With DD-RSH-CAM, we obtain for Re_{Ga} in Al₃GaP₄ in P4̄3m, No. 215 (alloy with ordered site occupancies) a distance between Re and its nearest neighbor P in the -1 charge state of 2.32 Å and a rhenium displacement from the lattice site in the -1 charge state of 0.08 Å.